Computed values

- Hf2CuIr [Fm-3m]: WC DOS near EF (about ±0.2 eV) 0.702 states/eV per atom
- WFe2Ni [I4/mmm]: AM05 DOS near EF (about ±0.2 eV) 0.982 states/eV per atom, Fermi velocity averaged over the Fermi surface 3.063 10⁵ m/s, spin polarization near the Fermi level -35.61 %, largest single-site spin moment (m_max) 1.399 μB
- Ti6AlSb2 [P-62m], on the lattice of Ti6SnSb2: vdW-DF-C09 DOS near EF (about ±0.2 eV) 0.513 states/eV per atom
- MgScTiCSn [Pmmm], uniaxial strain ∥ [010]: +2.25%, transverse dimensions constant: LDA DOS near EF (about ±0.2 eV) 0.593 states/eV per atom, strain energy 4.962 meV/atom, uniaxial stress (tension positive) 4.160 GPa
- BaLa3Pd [Pm-3m], in the unit cell of BaSr3Pd: LAK DOS near EF (about ±0.2 eV) 2.187 states/eV per atom
- W2GaC [R3m], on the lattice of V2GaC: PBEsol DOS near EF (about ±0.2 eV) 0.504 states/eV per atom, Fermi velocity averaged over the Fermi surface 4.504 10⁵ m/s
- CoTe (cobalt monotelluride) [P63/mmc]: r2SCAN DOS near EF (about ±0.2 eV) 0.739 states/eV per atom, Fermi velocity averaged over the Fermi surface 3.579 10⁵ m/s
- cubic Laves phase TiCo2, biaxially strained by +3% in the (110) plane, cell otherwise fixed: r2SCAN DOS near EF (about ±0.2 eV) 1.450 states/eV per atom, strain energy 33.30 meV/atom, mean in-plane normal stress in the tension-positive convention 13.76 GPa
- Y2LiSi2 [P4/mbm]: r²SCAN+rVV10 DOS near EF (about ±0.2 eV) 0.531 states/eV per atom
- La2AgIn3 [P3m1], at 1.5 GPa: WC DOS near EF (about ±0.2 eV) 0.234 states/eV per atom
- Mg2B [R-3m]: r²SCAN+D3(BJ) DOS near EF (about ±0.2 eV) 0.290 states/eV per atom, Drude plasma energy ħω_p averaged over directions 5.919 eV, ab-plane unscreened plasma frequency 6.280 eV, c-axis unscreened plasma energy 5.124 eV, mean ρ0 × λ over crystal directions 13.51 10⁻¹⁶ Ω m², basal-plane ρλ 12.47 10⁻¹⁶ Ω m²
- WMoGeSi3 [Cm]: r²SCAN+SOC DOS near EF (about ±0.2 eV) 0.076 states/eV per atom
- CaY4 [I4/m]: r2SCAN DOS near EF (about ±0.2 eV) 1.848 states/eV per atom, Drude plasma energy ħω_p averaged over directions 2.900 eV, ab-plane unscreened plasma frequency 2.644 eV, c-axis unscreened plasma energy 3.353 eV, mean ρ0 × λ over crystal directions 14.72 10⁻¹⁶ Ω m², basal-plane ρλ 17.20 10⁻¹⁶ Ω m²
- NbSi [P213]: r2SCAN DOS near EF (about ±0.2 eV) 0.416 states/eV per atom
- SnIn2Te4 [R-3m]: LDA (VWN) DOS near EF (about ±0.2 eV) 0.297 states/eV per atom
- Nb2S [P4/nmm]: SCAN+rVV10 DOS near EF (about ±0.2 eV) 0.617 states/eV per atom